DFT results

Task: estimate the DFT (r2SCAN) result for a neutral oxygen vacancy defect (site 1 of 2) in Sc2PbZrO6 (R3) (30-atom cell, from the pure elements).
Answer: formation energy 6.32 eV